Simulation summary

otherwise H-covered Si(001)-2×1, reaction SiH3* → SiH* + H2(g) (elimination from an adsorbed fragment; the group's H leaves with one of its own H atoms) at the two atoms of one dimer (Ge-SiH3 and Ge-H), 2.36 nm² cell by ωB97M-V//r2SCAN+rVV10 (remark: not checked against measurements) → activation energy 2.28 eV
shorted MIM capacitor with a wurtzite AlN(0001) layer and SrMoO3(001) electrodes (SrO termination), 8 cation planes thick, cubic perovskite SrMoO3 strained to fit the film, single domain, planes counted from the interface that the polarization points away from by r2SCAN+rVV10 (remark: not checked against measurements; an electrode reconstructed; an interface reacted) → g(E_F) for cation layer 7 0.015 per eV per cation, g(E_F) for cation layer 8 0.14 per eV per cation
gaseous InMe(OMe), name: methoxo(methyl)indium by ωB97M-V//ωB97X-D3(BJ) (remark: not checked against measurements) → ionisation energy (vertical) 7.56 eV, adiabatic ionization energy 6.57 eV, vertical electron affinity (VEA) 1.36 eV, AEA 1.74 eV, E(neutral) − E(anion) at the anion's equilibrium geometry 2.04 eV
sapphire (aluminum oxide), N_{O}-Cu_{i} pair, lowest-energy configuration for each charge state by HSE06 hybrid DFT (remark: the supercell may bias an open shell's anisotropy; not checked against measurements) → (+1/0) charge transition level above the VBM at -1.5% hydrostatic volume change 3.861 eV, (+1/0) charge transition level above the VBM at +1.5% hydrostatic volume change 3.836 eV, defect level E(+1/0) − E_v, (001) biaxial strain of -2% 3.900 eV, defect level E(+1/0) − E_v, (001) biaxial strain of +2% 3.560 eV, defect level E(+1/0) − E_v in the most stable orientation, uniaxially stressed along [100] to -1% strain 3.876 eV, defect level E(+1/0) − E_v in the most stable orientation, uniaxially stressed along [100] to +1% strain 3.807 eV
clean monoclinic HfO2(001) surface, surface Hf atom (bonded to 5 O, and to O of the adsorbate; 0.9 Å below the adsorbate-free surface's top heavy atom; one of 2 alike) beside reacted H2O (split into OH (on Hf) and H (on O)), adsorbate coverage of 0.95 per nm² by PBEsol ΔSCF on r2SCAN+rVV10 geometries (remark: its lab check passed, but had no case like this; the surface is metastable, as it has a lower form; its calibration, in a metal, may not carry over; other products may be lower; less sure for a transition metal in a compound) → Hf 4f7/2 binding energy (referenced to the vacuum level of the adsorbate-free surface, calibrated to one measured line) 21.69 eV
regular network O atom close to the interface of amorphous Al2O3 on amorphous InGa3Zn2O8, 2.8 Å into the amorphous InGa3Zn2O8 from interface 2, total charge +1, reaction: O-H → H on another O, sought towards the channel's middle by HISS + transition-state theory with a kT/h prefactor (remark: one path at one site in one model; not checked against measurements) → base-10 logarithm of the zero-point-corrected forward rate in s⁻¹ at 125 °C 9.6, base-10 logarithm of the zero-point-corrected forward rate in s⁻¹ at 400 °C 11.2
the gas-phase abstraction HfF4 + CH3 → HfF3 + CH3F by ωB97X-D3(BJ) → reacting Hf-F bond length in reactant 1 1.90 Å, Mayer bond order of the reacting Hf-F bond in the first reactant 0.98, Hirshfeld stockholder charge of the first reactant's hafnium atom 1.07 e
one Cs atom on free-standing graphene with a divacancy whose 4 rim atoms are replaced by O by rev-vdW-DF2 on r2SCAN+rVV10 geometries (remark: the same calculation in r2SCAN+rVV10 missed its lab check) → binding energy at the global-minimum site with respect to the free atom, positive if bound 1.86 eV, E_TS − E_free atom for penetration through the sheet 3.93 eV, energy of the lowest-energy site referenced to the adatom on the pristine sheet -0.33 eV, energy at the through-sheet saddle point with respect to an adatom on the defect-free sheet 5.47 eV
HfZrO4 (Pc), Ga on Hf's site, net spin 0 μB at charge -1 and 1 μB at charge -2 by r2SCAN meta-GGA (remark: one charge is never the lowest (negative U); one charge would lose its carrier to a band; such values missed their lab check) → Franck–Condon relaxation energy in charge state -1 after a vertical transition from charge state -2 1.16 eV, Huang–Rhys factor in charge state -1, starting from the geometry of charge state -2 30, effective phonon energy at charge -1, -1/-2 configuration coordinate 33 meV, effective phonon energy at charge -2, -1/-2 configuration coordinate 25 meV
bare buckled-dimer Ge(100), p(2×2) cell, following HF adsorption to 6.3 × 10¹⁴ molecules cm⁻², 1.28 nm² supercell by RPBE//r2SCAN+rVV10 (remark: a rebuilt layer, which a real surface needn't reach; r2SCAN+rVV10 missed its lab check on level shifts) → change in the vacuum level from the unmodified surface, with potentials aligned deep in the slab 0.89 eV
P63mc phase of ZnO incorporating 2.6×10²¹ Nb atoms per cm³ in place of 6.25% of its Zn atoms, periodic dopants in charge state q = 0, undoped lattice parameters from r2SCAN, w/o SOC by TASK on r2SCAN geometries (remark: not checked against measurements) → penetration of the Fermi level into the rigid conduction band of the undoped host filled with as many electrons 1.711 eV, D(E_F) for rigid bands of the pure host at matched electron density 3.2e+21 per eV per cm³
the 180° domain wall on (010) in polar orthorhombic (Pca21) Hf0.750Ce0.250O2, with the tetragonal pattern kept and the polar layers in register, one random arrangement of 216 sites by HSE06 on r2SCAN+rVV10 geometries (remark: not checked against measurements; the walls aren't all flat) → domain wall energy 84 mJ/m²
pristine Mo(110), H2 adsorbed on a full inhibitor layer of acetic acid (bound by AcOH → C2H3O* + O* + ½ H2; 3.9 per nm²), surface cell area 1.54 nm² by transition-state theory on optB88-vdW//r2SCAN+rVV10 (remark: r2SCAN+rVV10 missed its lab check on layers' densities and losses) → Arrhenius activation energy of molecular desorption at 250 °C 0.01 eV, log10 of the first-order rate constant for molecular desorption in s⁻¹ at 150 °C 12.3, log10 of the first-order rate constant for molecular desorption in s⁻¹ at 250 °C 12.4, log10 of the first-order rate constant for molecular desorption in s⁻¹ at 350 °C 12.4, log10 of the first-order rate constant for molecular desorption in s⁻¹ at 450 °C 12.4
hexagonal GaN (P63mc) in which Zn substitutes for 1.39% of the Ga (dopant concentration 6.1×10²⁰ cm⁻³), periodic dopants in charge state q = 0, undoped lattice parameters from r2SCAN, w/o SOC by LAK on r2SCAN geometries (remark: the same calculation in HSE06 missed its lab check) → absorption-edge blueshift 0.065 eV
the reaction SiHBr2* → SiBr2* + H* on Si-terminated TaSi2(10-12) by RPBE//rev-vdW-DF2 → energy barrier for the surface reaction from the adsorbed initial state 0.20 eV
reaction intermediate of TaF5 + AlCl3 → TaClF4 + AlCl2F (ligand exchange, gas phase), in the singlet state, with the new bonds and those yet to be cleaved by ωB97X-D3(BJ) → Ta-F bond length (bond that breaks during the reaction) 2.09 Å, Mayer bond index of the Ta-F bond that the reaction cleaves 0.45, Al-Cl bond length (bond that breaks during the reaction) 2.24 Å, Mayer bond index of the Al-Cl bond that the reaction cleaves 0.71, Ta-Cl internuclear distance for the bond formed in going from reactants to products 2.55 Å, Mayer bond order of the Ta–Cl bond formed in the reaction 0.56
a-InGaZnO (In:Ga:Zn = 3:2:1), O atom (bonded to 4 In; 2.64 Å from the defect) at an O vacancy holding two H (charge 0; as two H on metals; the missing O was bonded to 2 In and 1 Zn; nearest metals In at 2.0 Å, Zn at 2.3 Å, In at 2.4 Å, Ga at 2.8 Å and Ga at 3.4 Å) by r2SCAN meta-GGA (remark: such values missed their lab check; a learned potential made the glass) → C_Q (e²qQ/h) of ¹⁷O 2.92 MHz, EFG asymmetry parameter η 0.38
tetragonal germania, Mo_{Ge} center, lowest-energy configuration for each charge state by HSE06 hybrid DFT (remark: the supercell may bias an open shell's anisotropy; not checked against measurements) → lowest eigenvalue of the elastic dipole tensor in charge state 0 (positive for lattice expansion) 7.3 eV, second-largest principal component of the elastic dipole tensor for charge state 0 (positive if the defect expands the lattice) 9.9 eV, highest principal component of the elastic dipole tensor, P_max (charge state 0, positive for expansion of the host) 16.0 eV
a 2-atom Pt cluster on bare β-Si3N4(0001), lowest form found, unreacted with the surface by r2SCAN+rVV10 (remark: this method missed its lab check; the surface is metastable, as it has a lower form) → −E_form per atom of the adsorbed cluster, relative to isolated adatoms (positive = stable) 0.22 eV, detachment energy of one atom to an isolated adatom 0.45 eV, E_form per atom (vs. bulk metal) 0.29 eV, per-atom atomization energy of the supported cluster, to free atoms and the bare surface 5.82 eV
amorphous Ga-Zn-O with Ga:Zn = 2:1, Ga atom (bonded to 4 O at 1.80 to 1.89 Å) (the lower in coupling of 2 such), non-defective cell, melt-quench realization 2 by r2SCAN with semicore states (remark: such values missed their lab check; a learned potential made the glass) → C_Q (e²qQ/h) of ⁷¹Ga -25.7 MHz
isolated neutral Mn–Co diatomic system, head-on impact, CM-frame energies, lowest electronic state obtained by scalar-relativistic Hartree-Fock (remark: not checked against measurements) → minimum approach distance at an energy of 10 eV 1.581 Å, minimum approach distance at an energy of 30 eV 1.226 Å, minimum approach distance at an energy of 100 eV 0.922 Å, minimum approach distance at an energy of 300 eV 0.706 Å, minimum approach distance at an energy of 1000 eV 0.515 Å, minimum approach distance at an energy of 3000 eV 0.3601 Å
4-layer stack of InSe in AbbA BccB CaaC BccB stacking, stacking listed bottom to top, anions in uppercase by optB86b-vdW (remark: not checked against measurements) → out-of-plane distance between the interfacial atomic planes of layers 1 and 2 from the bottom 3.012 Å, out-of-plane distance between the interfacial atomic planes of layers 2 and 3 from the bottom 3.009 Å, out-of-plane distance between the interfacial atomic planes of layers 3 and 4 from the bottom 3.012 Å
HfSiO4 (amorphous), one Kr atom, at one supercell's bottleneck, ringed by 2 Hf, 5 Si and 7 O atoms and centred 2.26 Å from the nearest atom of the empty host, with a closest Kr–O contact of 2.74 Å by r2SCAN+rVV10 (remark: not checked against measurements; a learned potential made the glass) → E_a for permeation (highest transition state on the easiest route through the glass vs. the free gas) 1.84 eV, overall diffusion barrier along the optimal minimum-energy path (MEP) through the glass, referenced to the lowest-energy site 2.22 eV, zero-point energy correction to the permeation barrier 0.02 eV
hexagonal GaN (P63mc) in which Ge substitutes for 1.39% of the Ga (dopant concentration 6.1×10²⁰ cm⁻³), periodic dopants in charge state q = 0, undoped lattice parameters from r2SCAN, w/o SOC by TASK on r2SCAN geometries (remark: not checked against measurements) → free-electron-to-donor ratio n/N_D 1
coplanar O_Se–V_Se defect pair in 2D 2H-MoSe2 (free-standing monolayer) by HSE06 hybrid DFT (remark: a lower bound, as the guest's own compounds aren't counted; not checked against measurements) → formation energy of the neutral defect under Mo-rich conditions, with μ_O referenced to O2 gas -0.62 eV, formation energy of the neutral defect under Se-rich conditions, with μ_O referenced to O2 gas 1.69 eV
O interstitial near the amorphous Al2O3/amorphous InGaZnO4 interface, 0.5 Å deep in the amorphous InGaZnO4 measured from interface #1, number of bonds: 1 to O for charge +2 e, 2 to Ga and 1 to Zn for charge -2 e by r2SCAN meta-GGA (remark: one site in one model; includes a wider rearrangement of the stack; the defect moves or rebonds away from this site; not converged with the cell's size; the same calculation in HSE06 missed its lab check) → effective U for charge state -1 -0.50 eV
HfSiO4/Si(001) stack, O atom (bonded to 1 Si at 1.62 Å and 1 Hf at 1.97 Å with an angle of 136°; 7.4 Å into the amorphous HfSiO4 from the interface) in a stack by PBEsol ΔSCF on HSE06 geometries (remark: atoms' shifts narrowly missed their lab check; one small model of the interface) → ΔE_B(O 1s) referenced to the average line position inside the a-HfSiO4 layer 0.09 eV, initial-state O 1s core-level shift with respect to the average line position inside the a-HfSiO4 0.05 eV, screening contribution to the O 1s binding energy shift relative to the average in the amorphous HfSiO4 interior 0.04 eV
surface decomposition of MoBr3* to MoBr2* + Br* on the Si termination of Mo3Si(110) by harmonic transition-state theory on RPBE//rev-vdW-DF2 → log10 of the rate constant of the forward reaction in s⁻¹ at 200 °C 11.2, log10 of the rate constant of the forward reaction in s⁻¹ at 300 °C 11.4, log10 of the rate constant of the forward reaction in s⁻¹ at 400 °C 11.6, lg(k_rev/s⁻¹) at 300 °C, site-normalised, unit coverages 10.5
an isolated pair of neutral Li and Cs atoms, lowest electronic state found, spin-unrestricted by scalar-relativistic LDA (remark: unlike r2SCAN's) → N_α − N_β at R = 1.4 Å 0.00, N_α − N_β at R = 1.5 Å 0.00, N_α − N_β at R = 1.6 Å 0.00, N_α − N_β at R = 1.8 Å 0.00, N_α − N_β at R = 2 Å 0.00
Pca2₁ Hf0.25Zr0.75O2 with 6.25% Ge on the cation sites, zero stress, one Zr23Hf7Ge2O64 special quasirandom structure (SQS) by r2SCAN meta-GGA (remark: not checked against measurements) → one third of the trace of the optical dielectric tensor 4.90
reaction Ru(chd)(CO)* → Ru(chd)* + CO* on Al-terminated RuAl(100), chd: 1,3-cyclohexadiene by rev-vdW-DF2 (remark: this method puts whole depositions too far uphill) → ΔE of reaction with adsorbates at infinite separation 1.18 eV
reaction Ru(EtCp)(dmpd)* → Ru(dmpd)* + (EtCp)* on Ru(0001) precovered with 0.6 dmpd per nm², 1.59 nm² cell, dmpd: 2,4-dimethylpentadienyl by r2SCAN+rVV10//rev-vdW-DF2 (remark: the same calculation in rev-vdW-DF2 missed its lab check on clean surfaces' barriers; DFT didn't follow the whole path; the saddle is mainly another motion than the bond's breaking; it binds differently on the clean surface; the clean surface's value is doubtful) → change in transition-state energy from the clean surface, with both energies relative to the gas 0.64 eV